First-principles data

According to HSE06, the point defect Se$_{\mathrm{O}}$ in monoclinic zirconium dioxide (charge +1, spin 1/2, on the O site with 3 Zr at a mean 2.09 Å, about C1 symmetry, nucleus: Se with 2 O at 2.42 to 2.58 Å and 4 Zr at 2.52 to 2.95 Å, part of the defect and with the most spin) (remark: this charge is never the stable one; the isotropic part lacks core polarization; in a test radical the isotropic part was over 25% off the all-electron value) has a principal ⁷⁷Se hyperfine coupling constant (smallest in magnitude) of -298 MHz, a principal ⁷⁷Se hyperfine coupling constant (second largest in magnitude) of -303 MHz and a principal ⁷⁷Se hyperfine coupling constant (largest in magnitude) of 654 MHz.